Q: What does Stillinger-Weber (force field) give for ZnHgSe2 (Cm) (+2% uniaxial strain along [001], other dimensions held)?
A: The E(ε) − E(0) is 2.704 meV per atom and the stress along the uniaxial loading direction (positive for tension) is 1.729 GPa.

Q: What does GGA-PBEsol give for cubic Ba<sub>4</sub>O<sub>3</sub> (P-43m, No. 215) (+3.6% (111) biaxial strain)?
A: The E(ε) − E(0) is 12.09 meV per atom and the mean in-plane stress σ<sub>∥</sub> (positive = tensile) is 1.693 GPa.

Task: estimate the GFN1-xTB (tight binding) result for wurtzite GaN (P63mc) (-2.4% uniaxial strain along [1-100]).
Answer: E(ε) − E(0) 3.456 meV per atom and stress along the uniaxial loading direction (positive for tension) -3.545 GPa

Q: What does rev-vdW-DF2 give for trigonal Hf<sub>2</sub>Zr<sub>2</sub>S<sub>3</sub>Se<sub>5</sub> (P3m1, No. 156) ((0001) plane strained biaxially by +3%, remaining dimensions unchanged)?
A: The E(ε) − E(0) is 19.66 meV per atom and the mean in-plane stress σ<sub>∥</sub> (positive = tensile) is 4.125 GPa.

Q: What does r2SCAN+D3(BJ) give for rhombohedral Sb<sub>4</sub>Se<sub>3</sub> (R-3m, No. 166) (-2% uniaxial deformation along [1-100])?
A: The E(ε) − E(0) is 2.156 meV per atom and the stress along the uniaxial loading direction (positive for tension) is -1.208 GPa.

Q: What does PBEsol+D3(BJ) give for tetragonal Cu<sub>2</sub>Bi<sub>2</sub>O<sub>2</sub>SSe (P4mm, No. 99) (-1.2% uniaxial deformation along [001])?
A: The E(ε) − E(0) is 0.537 meV per atom and the stress along the uniaxial loading direction (positive for tension) is -0.880 GPa.

Q: What does GGA-PBEsol give for monoclinic Pb<sub>4</sub>Cd<sub>2</sub>S<sub>3</sub>Se<sub>3</sub> (C2/m, No. 12) (+1.5% uniaxial deformation along [010])?
A: The E(ε) − E(0) is 1.162 meV per atom and the stress along the uniaxial loading direction (positive for tension) is 0.992 GPa.

Q: What does PET-OMat-S (machine-learned potential) give for cubic HfZrMn<sub>4</sub> (F-43m, No. 216) (-1% uniaxial deformation along [110])?
A: The E(ε) − E(0) is 0.395 meV per atom and the stress along the uniaxial loading direction (positive for tension) is -0.848 GPa.

Q: What does PET-OMat-S (machine-learned potential) give for rhombohedral AlZn<sub>3</sub> (R-3m, No. 166) (-1.5% (0001) biaxial strain)?
A: The E(ε) − E(0) is 0.620 meV per atom and the mean in-plane stress σ<sub>∥</sub> (positive = tensile) is -0.001 GPa.

Q: What does HSE give for rhombohedral Sn<sub>7</sub>Se<sub>5</sub>Te<sub>2</sub> (R-3m, No. 166) (+4.5% shear deformation between [11-20] and [0001])?
A: The E(ε) − E(0) is 8.690 meV per atom and the tangential stress is 2.150 GPa.

Q: What does GGA-PBEsol give for Ga2S2Te (I41md) (+3% uniaxial strain along [100])?
A: The E(ε) − E(0) is 3.655 meV per atom and the stress along the uniaxial loading direction (positive for tension) is 1.546 GPa.

Task: estimate the DFT-LDA result for trigonal GaAl<sub>3</sub>N<sub>2</sub>P<sub>2</sub> (P3m1, No. 156) (+4.5% (0001) biaxial strain).
Answer: E(ε) − E(0) 36.88 meV per atom and mean in-plane stress σ<sub>∥</sub> (positive = tensile) 7.981 GPa

Task: estimate the bond-order (force field) result for trigonal Cd<sub>3</sub>Se<sub>2</sub>Te (P3m1, No. 156) (+3% (0001) biaxial strain).
Answer: E(ε) − E(0) 12.93 meV per atom and mean in-plane stress σ<sub>∥</sub> (positive = tensile) 2.304 GPa

Q: What does r²SCAN give for rhombohedral MgZnTe<sub>2</sub> (R3m, No. 160) (+0.75% (0001) biaxial strain)?
A: The E(ε) − E(0) is 0.869 meV per atom and the mean in-plane stress σ<sub>∥</sub> (positive = tensile) is 0.614 GPa.

Task: estimate the MACE-MPA-0 (machine-learned potential) result for Al2BPAs2 (P3m1) (-1% biaxial strain in the (0001) plane).
Answer: E(ε) − E(0) 1.563 meV per atom and mean in-plane stress σ<sub>∥</sub> (positive = tensile) -1.285 GPa

Task: estimate the r²SCAN result for monoclinic Ba<sub>2</sub>CN<sub>2</sub>Br<sub>2</sub> (C2/m, No. 12) (-1% (001) biaxial strain).
Answer: E(ε) − E(0) 0.742 meV per atom and mean in-plane stress σ<sub>∥</sub> (positive = tensile) -0.447 GPa

Task: estimate the GGA-PBEsol result for orthorhombic Al<sub>4</sub>P<sub>3</sub>Sb (Amm2, No. 38) (-1% uniaxial deformation along [100]).
Answer: E(ε) − E(0) 0.785 meV per atom and stress along the uniaxial loading direction (positive for tension) -1.117 GPa

Q: What does GGA-PBEsol give for CsNaSeF6 (P312) (+2% biaxial strain in the (0001) plane)?
A: The E(ε) − E(0) is 1.828 meV per atom and the mean in-plane stress σ<sub>∥</sub> (positive = tensile) is 0.712 GPa.

Q: What does PBEsol+D3(BJ) give for tetragonal Cd<sub>4</sub>ZnSeTe<sub>4</sub> (I-4m2, No. 119) (-2.25% (001) biaxial strain)?
A: The E(ε) − E(0) is 4.709 meV per atom and the mean in-plane stress σ<sub>∥</sub> (positive = tensile) is -1.054 GPa.

Q: What does SevenNet-l3i5 (machine-learned potential) give for tetragonal RuTiAl (I4mm, No. 107) (+6.75% shear deformation between [110] and [001])?
A: The E(ε) − E(0) is 8.939 meV per atom and the tangential stress is 3.208 GPa.

Q: What does rVV10 give for monoclinic As<sub>2</sub>Se<sub>3</sub> (C2/m, No. 12) (-1% uniaxial deformation along [010])?
A: The E(ε) − E(0) is 0.621 meV per atom and the stress along the uniaxial loading direction (positive for tension) is -0.797 GPa.

Q: What does PET-MAD-S 1.6 (machine-learned potential) give for A15 Mo<sub>3</sub>Sn (+0.8% (110) biaxial strain)?
A: The E(ε) − E(0) is 2.308 meV per atom and the mean in-plane stress σ<sub>∥</sub> (positive = tensile) is 2.788 GPa.

Task: estimate the GGA-PBEsol result for zinc-blende ZnS (F-43m, No. 216) (+2.25% shear deformation between [110] and [001]).
Answer: E(ε) − E(0) 1.491 meV per atom and tangential stress 1.101 GPa

Task: estimate the SevenNet-0+D3(BJ) (machine-learned potential) result for cubic Mg<sub>2</sub>Si ((110) plane strained biaxially by +3%, remaining dimensions unchanged).
Answer: E(ε) − E(0) 15.05 meV per atom and mean in-plane stress σ<sub>∥</sub> (positive = tensile) 3.552 GPa

Task: estimate the r2SCAN+D3(BJ) result for MgTe (R-3m) (+1% biaxial strain in the (0001) plane).
Answer: E(ε) − E(0) 1.698 meV per atom and mean in-plane stress σ<sub>∥</sub> (positive = tensile) 0.820 GPa

Q: What does r²SCAN give for brookite TiO<sub>2</sub> (+2.25% shear deformation between [100] and [001])?
A: The E(ε) − E(0) is 1.821 meV per atom and the tangential stress is 2.458 GPa.

Q: What does PET-OMat-S (machine-learned potential) give for orthorhombic MnFe<sub>2</sub> (Cmcm, No. 63) ((100) plane strained biaxially by +2.4%, remaining dimensions unchanged)?
A: The E(ε) − E(0) is 10.89 meV per atom and the mean in-plane stress σ<sub>∥</sub> (positive = tensile) is 5.088 GPa.

Task: estimate the r2SCAN+SOC result for AgAlSe2 (P-4m2) (+1.5% biaxial strain in the (001) plane, other dimensions held).
Answer: E(ε) − E(0) 4.197 meV per atom and mean in-plane stress σ<sub>∥</sub> (positive = tensile) 1.789 GPa

Q: What does HSE give for orthorhombic In<sub>2</sub>S (Cmcm, No. 63) (-1.5% (001) biaxial strain) (remark: doubtful)?
A: The E(ε) − E(0) is 4.262 meV per atom.

Q: What does MACE-MPA-0 (machine-learned potential) give for orthorhombic TiRu<sub>2</sub>RhAl<sub>2</sub> (Cmmm, No. 65) (+2.4% strain along the [010] axis, no transverse cell relaxation)?
A: The E(ε) − E(0) is 9.214 meV per atom and the stress along the uniaxial loading direction (positive for tension) is 8.546 GPa.

Task: estimate the r2SCAN+D3(BJ) result for rhombohedral In<sub>2</sub>Ga<sub>2</sub>S<sub>3</sub>Se (R3m, No. 160) (-1% (0001) biaxial strain).
Answer: E(ε) − E(0) 1.778 meV per atom and mean in-plane stress σ<sub>∥</sub> (positive = tensile) -1.171 GPa

Q: What does r²SCAN give for monoclinic Sc<sub>2</sub>InGaN<sub>4</sub> (P2/m, No. 10) (+0.8% (001) biaxial strain)?
A: The E(ε) − E(0) is 1.964 meV per atom and the mean in-plane stress σ<sub>∥</sub> (positive = tensile) is 3.711 GPa.